Calculated properties

Task: estimate the transition-state theory on optB88-vdW//r2SCAN+rVV10 result for TaCl5 adsorbed on methylated a-SiO₂ representing SiOCH, with surface densities of 2.8 nm⁻² for Si-CH₃ and 1.4 nm⁻² for OH (1.45 nm² cell) (remark: not checked against measurements; one patch of a glass that a learned potential made; the slab may have a lower form).
Answer: Arrhenius activation energy of molecular desorption (250 °C) 0.90 eV, log10 of the rate constant of molecular desorption in s⁻¹ (150 °C) 6.8, log10 of the rate constant of molecular desorption in s⁻¹ (250 °C) 8.9, log10 of the rate constant of molecular desorption in s⁻¹ (350 °C) 10.3 and log10 of the rate constant of molecular desorption in s⁻¹ (450 °C) 11.2

Task: estimate the transition-state theory on ωB97M-V//r2SCAN+rVV10 result for MoO2Cl2 adsorbed on a full inhibitor layer of 1,2,4-triazole (bound by triazole + NH2* → C2H2N3* + NH3; 3.4 per nm²), less one molecule per cell, on NH₂/NH-terminated amorphous Si₃N₄ (4.3 NH₂/nm², 4.3 NH/nm²) (1.16 nm² cell) (remark: not checked against measurements; one patch of a glass that a learned potential made; the slab has a lower form; with estimated vibrations).
Answer: Arrhenius activation energy of molecular desorption (400 °C) 1.59 eV, log10 of the rate constant of molecular desorption in s⁻¹ (250 °C) 2.8, log10 of the rate constant of molecular desorption in s⁻¹ (400 °C) 6.2 and log10 of the rate constant of molecular desorption in s⁻¹ (550 °C) 8.4